Computed values

ilmenite-type LiTaO3 by PBEsol (remark: doubtful: it includes the strain energy of another functional's geometry) => ΔH_f -2.7 eV/atom [experiment: LiTaO3 (hexagonal, R3c): formation enthalpy = -1419.2 kJ/mol (298 K)]
6R-TaSe2 (R3m), sheet, 1 layer by r2SCAN (remark: doubtful: it includes the strain energy of another functional's geometry) => ΔH_f -0.9 eV/atom
FeNiB (Ima2) by PBEsol => ΔH_f -0.3 eV/atom
low quartz (SiO2) by LDA (remark: doubtful: it includes the strain energy of another functional's geometry) => ΔH_f -3.0 eV/atom [experiment: formation enthalpy = -910.94 kJ/mol (alpha, 298 K)]
LaBi3Al4O12 (Im-3m) by LDA (remark: doubtful: it includes the strain energy of another functional's geometry) => ΔH_f -2.6 eV/atom
ordered Cd0.125Hg0.25Zn0.625S (Pm) by LDA => ΔH_f -0.7 eV/atom
Ga3SbAs2 (P3m1) by PET-OMat-S+D3(BJ) (machine-learned potential) => ΔH_f -0.2 eV/atom
chalcopyrite CdSnAs2 by r2SCAN => ΔH_f -0.2 eV/atom [experiment: formation enthalpy = -60.7 kJ/mol]